Calculated properties

With r2SCAN, we obtain for Be3Ni in P3m1, no. 156 a shear modulus of 138 GPa and a Young's modulus of 322 GPa. Calculations on Mn3Fe in Pm-3n with r2SCAN yield a shear modulus of 61 GPa and a Young's modulus of 145 GPa.